First-principles data

Calculations on In3AlBr12 (space group No. 5) (+0.8% biaxial strain in the (100) plane) with optB88-vdW yield a calculated bandgap energy of 2.56 eV. With TM, we obtain for Li2MoTe4 (space group I-42m) (at 3 GPa) a calculated bandgap energy of 0.00 eV. With HSE06+D3, we obtain for rhombohedral Bi2Se3 (space group R-3m) (+3% uniaxial strain along [1-100]) a calculated bandgap energy of 0.82 eV. Experiment gives unstrained Bi2Se3 (tetradymite, R-3m) a band gap of 0.27 eV (298 K). With r2SCAN meta-GGA, we obtain for Ca4SrTe5 (space group R-3m) a calculated bandgap energy of 1.98 eV. Calculations on Co2Fe4Ti7 (space group No. 12) with BEEF-vdW yield a calculated bandgap energy of 0.00 eV. Calculations on AlCr4W (space group No. 216) with MGGAC yield a calculated bandgap energy of 0.00 eV. Calculations on Pt2CoCr (space group No. 123) (+1.5% biaxial strain in the (001) plane) with r2SCAN meta-GGA yield a calculated bandgap energy of 0.00 eV. With MS0, we obtain for NiCdRbCsF6 (space group No. 216) (spins alternating (001) planes) a calculated bandgap energy of 3.47 eV. Calculations on MgTe2O5 (space group C2/c) with HSE06 hybrid DFT yield a calculated bandgap energy of 3.61 eV. Calculations on Cu7Rh (space group No. 187) with DFT (PBEsol) yield a calculated bandgap energy of 0.00 eV. With evGW0@r²SCAN, we obtain for GaIn2P2As (space group No. 8) a calculated bandgap energy of 1.26 eV. With LAK, we obtain for NbRuCoTi (space group F-43m) (remark: not the ground state) a calculated bandgap energy of 0.00 eV. With HSE06 hybrid DFT, we obtain for W5AlTa4 (space group No. 123) (+1.2% biaxial strain in the (100) plane) a calculated bandgap energy of 0.00 eV. Calculations on Ga3Al5P4As4 (space group No. 1) with mBEEF yield a calculated bandgap energy of 0.00 eV. With DD-r²SCANH, we obtain for SbNO (space group No. 24) a calculated bandgap energy of 3.68 eV. With r²SCANh, we obtain for Hg2Cd2MgTe5 (space group No. 119) a calculated bandgap energy of 1.07 eV. With HSE12, we obtain for RhSn2 (space group Cmce) (+1% biaxial strain in the (010) plane) a calculated bandgap energy of 0.00 eV. Experimentally, unstrained RhSn2 (C16, I4/mcm) has a band gap of 0 eV (a metal, no gap). With r2SCAN meta-GGA, we obtain for ZrVW (space group Imma) (+1.2% uniaxial strain along [001]) a calculated bandgap energy of 0.00 eV. With sX-LDA, we obtain for ZnAl2GeO6 (space group R3) a calculated bandgap energy of 6.22 eV. With HSE06 hybrid DFT, we obtain for TaVS4 (space group No. 18) a calculated bandgap energy of 0.00 eV. With r2SCAN meta-GGA, we obtain for BiIn2As (space group No. 115) a calculated bandgap energy of 0.00 eV. Calculations on Al5As4P (space group No. 82) with QSGW yield a calculated bandgap energy of 2.36 eV. With B3PW91, we obtain for AlGeTe3 (space group P-31m) a calculated bandgap energy of 2.07 eV. Calculations on C15H10O2 (space group P-1) (at 2 GPa) with BEEF-vdW yield a calculated bandgap energy of 1.74 eV.